First-principles data

compound; space group; functional; d ln M/d ln V; bulk modulus (K) [GPa]
Mg2MnIr5B2; P4/mbm, No. 127; DFT-r2SCAN; 1.14; 221
CaFeIrSi2; I-4m2, No. 119; DFT-r2SCAN; 1.30; 123
ZrTi2Ga2; P4/mbm, No. 127; DFT-r2SCAN; 3.80; 112
Ni2PdCu; P4/mmm, No. 123; DFT-r2SCAN; 0.94; 191